First-principles data

Crystal & Symmetry & System & Method & Remark & Result \\
\hline
YOCl & R-3m & S substituting for Cl, 1 in 8 & rVV10 & doubtful: differences from other cells or methods may come from unequal k-meshes, smearings or other settings & largest atomic spin magnetic moment 0.666 μB \\
hawleyite (cadmium monosulfide) & - & $\mathrm{Ge_{S}}$, 1 in 16 & r²SCAN & doubtful & largest atomic spin magnetic moment 0.507 μB \\
(110) HfFe$_{2}$Ge surface & Fm$\bar{3}$m & 4.2 Å film & LDA+SOC & - & largest atomic spin magnetic moment 0.657 μB; maximum absolute local orbital moment 0.041 μB \\
SmTlS$_{2}$ & R$\bar{3}$m & - & HSE12 & - & largest atomic spin magnetic moment 5.325 μB \\